Compound, Symmetry, System, Functional, Remark, Electron effective mass [mₑ]
SnMgSeTe, "P63mc, hexagonal", -, HSE06 hybrid DFT, -, 0.33
PtGeSe, P213, -, DFT (PBEsol), doubtful: two programs disagree under PBEsol, 0.26
La4Se3S3, Pm, 1 + 1 superlattice, PBEsol+D3(BJ), -, 0.53
Cu2AlGaO4, "P-6m2, hexagonal", superlattice with 2/2 periodicity, r2SCAN meta-GGA, -, 0.69
2H-CuGaO2, -, -, DFT (PBEsol), -, 0.47
CsRbC2N2, "Pc, monoclinic", superlattice with 2/2 periodicity, r2SCAN meta-GGA, -, 0.79
Tl2Al2P2SbAs, "Pmm2, orthorhombic", superlattice with 1/1 periodicity, r2SCAN meta-GGA, -, 0.04
RhSbS, "P213, cubic", -, vdW-DF2, doubtful, 2.43